Calculations on HfI4 adsorbed on a full inhibitor layer of trimethoxy(propyl)silane (bound by Si(nPr)(OMe)3 + H* → SiC5H13O2* + CH4O; 2.8 per nm²), less one molecule per cell, on a-SiO2 with a surface OH coverage of 4.1 per nm² (1.45 nm² surface unit cell, gas-phase pressure of 10 Pa) with transition-state theory on HSE06-D3(BJ)//r2SCAN+rVV10 (remark: not checked against measurements; one patch of a glass that a learned potential made; the slab has a lower form; with estimated vibrations) yield a log10(θ) at adsorption-desorption equilibrium for the intact molecule, 250 °C, reactions ignored of 0.0.
Calculations on the reaction RhF5(g) + e⁻ → RhF4⁻(g) + F(g) with CCSD(T)//ωB97X-D3(BJ) (remark: not checked against measurements; a large triples correction) yield a 0 K thermochemical threshold energy of -3.59 eV.
Calculations on the gas-phase dissociative ionization e⁻ + Te(vinyl)2 → Te(vinyl)⁺ + C2H3 + 2 e⁻ with B2GP-PLYP-D3(BJ)//ωB97X-D3(BJ) (remark: not checked against measurements) yield a 0 K thermochemical threshold energy of 10.82 eV.
With transition-state theory on rev-vdW-DF2//r2SCAN+rVV10 (no better than guessing on published processes), we obtain for the initial uptake of tetraisopropoxohafnium after the inhibitor bis(dimethylamino)dimethylsilane (100 Pa; a layer with a one-molecule gap in each cell wherever it stays) on bare W(110) versus amorphous SiO2 with 4.1 OH per nm² (precursor at 10 Pa) (remark: this method missed its lab check on sticking probabilities; first steps on ideal surfaces, not a film's selectivity; one patch of a glass that a learned potential made; the slab has a lower form; this approach missed its lab check on selectivity; uptake on SiO2 may be too high; uptake on W(110) may be too high) a base-10 logarithm of the uptake rate on W(110) relative to SiO2 at 150 °C of 0.2 and a base-10 logarithm of the uptake rate on W(110) relative to SiO2 at 250 °C of 1.4.
Calculations on dissociative ionization of gaseous BBrI into BI + Br⁺ + 2 e⁻ by electron impact with PBE0-D3(BJ)//ωB97X-D3(BJ) (remark: not checked against measurements) yield a 0 K thermochemical threshold energy of 15.00 eV.
With harmonic transition-state theory on r2SCAN+rVV10//rev-vdW-DF2, we obtain for the H-transfer step from adsorbed C2H6 to the Pt(111) surface, C2H6* → C2H5* + H* (remark: the same calculation in rev-vdW-DF2 missed its lab check on barriers) a 200 °C forward rate constant, log10(k/s⁻¹) of 7.4, a 300 °C forward rate constant, log10(k/s⁻¹) of 8.2, a 400 °C forward rate constant, log10(k/s⁻¹) of 8.7, a 300 °C reverse rate constant per site at unit coverages, log10(k/s⁻¹) of 5.4 and a log₁₀ of the surface reaction probability per collision from the gas phase at 300 °C of -2.6.
Calculations on La7Os4C9 in C2/m (r2SCAN-relaxed structure, b < c < a) with r2SCAN + Boltzmann transport with a constant mean free path (remark: this method missed its lab check) yield a directionally averaged low-field Hall coefficient R_0 at T = 295 K of 9.47 ×10⁻¹⁰ m³/C.
Calculations on the Al adatom on a CsCl-type NiAl(100) surface whose outermost layer is aluminum (most stable termination, unreconstructed) with RPBE (remark: not checked against measurements; this ideal face wouldn't be stable in equilibrium) yield an effective formation energy for the stoichiometric composition of the bulk at 300 °C, relative to that bulk of 0.30 eV.
Calculations on cyclo[CH2CH2CH2CH2CH2CH2](ads) on Ru(10-15) with detailed balance with unit sticking on rev-vdW-DF2 (remark: this method missed its lab check on binding energies) yield a common logarithm of the desorption rate coefficient k_des in s⁻¹ at 200 °C of 6.9, a common logarithm of the desorption rate coefficient k_des in s⁻¹ at 300 °C of 8.4 and a common logarithm of the desorption rate coefficient k_des in s⁻¹ at 400 °C of 9.4.
Calculations on F on O's site in monoclinic ZrO2 in P21/c (charge +1, on the O site with 3 Zr at 2.05 to 2.16 Å, atom: O with 4 Zr at 2.12 to 2.30 Å, 4.3 Å from the defect) with HSE06 ΔSCF on r2SCAN geometries (remark: such values missed their lab check) yield an O 1s core-level shift relative to the same site in the perfect crystal of 0.41 eV and an O 1s core-level binding energy shift relative to the average over O sites in the perfect crystal of 0.66 eV.
With ωB97M-V/SMD//B3LYP-D4 with no outer waters, we obtain for the aqueous C3H8NO2S⁺ ion (singlet, protonated at amine N, carboxyl O and thiol S; ligand, in any protonation state: L-cysteinate) a q_IAO(most negative donor atom) of -0.57 e and a q_IAO(most positive H) of 0.442 e.
Calculations on interstitial Al in Dy2O3 in Ia-3 (with the pure elements as reservoirs) with r2SCAN with HSE06 band edges (remark: a lower state may be missing; an unsure finite-size correction; the guest's 4f shell is frozen; not checked against measurements) yield a defect formation energy E^f for a mid-gap Fermi level of -0.76 eV and a favored charge state for the Fermi level at the gap center of 3 e.
Calculations on an isolated pair of neutral Br and Ru atoms (lowest electronic state found, head-on collision, by centre-of-mass energy) with scalar-relativistic PBE0 (remark: not checked against measurements) yield a minimum approach distance at an energy of 1 eV of 1.808 angstrom, a minimum approach distance at an energy of 3 eV of 1.734 angstrom, a minimum approach distance at an energy of 10 eV of 1.583 angstrom, a minimum approach distance at an energy of 30 eV of 1.379 angstrom, a minimum approach distance at an energy of 100 eV of 1.124 angstrom and a minimum approach distance at an energy of 300 eV of 0.890 angstrom.
With RPBE, we obtain for migration of the Ag_Au–V_Au pair in gold (Au) in Fm-3m (path: the lowest for long-range travel) (remark: a rival form or path lies close; the same calculation in PBEsol missed its lab check) an activation volume for migration (positive when the barrier increases with pressure) of 3.4 Å³, a biaxial strain sensitivity of the activation energy for migration, (111) plane, tension positive, signed minimum over orientations of -26 meV/%, a dE_m/dε for in-plane biaxial strain, (111) plane (ε > 0 in tension, max. over orientations) of -4 meV/%, a min. dE_m/dε over orientations (uniaxial stress ∥ [100], tensile ε > 0) of -41 meV/% and a largest (most positive) strain coefficient of the migration energy among orientations, under uniaxial tension along [100] of 18 meV/%.
Calculations on the reaction Sc(Me-amd)* + H* → Sc* + HMe-amd* on Al/Sc-terminated Al3Sc(111) (HMe-amd: N,N'-dimethylacetamidine, Me-amd: N,N'-dimethylacetamidinate) with r2SCAN+rVV10//rev-vdW-DF2 (remark: this method puts whole depositions too far uphill) yield a reaction energy relative to isolated adsorbed species, without coadsorbate interactions of 1.69 eV.
With r2SCAN, we obtain for low-density amorphous InGaZnO4 (5.24 g/cm³) with one O atom replaced by F (on a fourfold-coordinated O site with Zn (2.02, 2.04 Å) and In (2.22, 2.23 Å) neighbors in the defect-free host) (remark: a learned potential made the glass; not checked against measurements; one site in one model; in a larger cell the conduction band may take its electrons) a (+1/-1) level's depth below the conduction band minimum of -0.73 eV.